DFT results

According to PBE0-D3(BJ)//ωB97X-D3(BJ), gaseous W(NH2)2 (name: diamidotungsten) (remark: the singlet is spin-contaminated, so the true gap may differ much; a ground state's spin is unsure) has an electronic energy of the singlet relative to the quintet of 0.55 eV.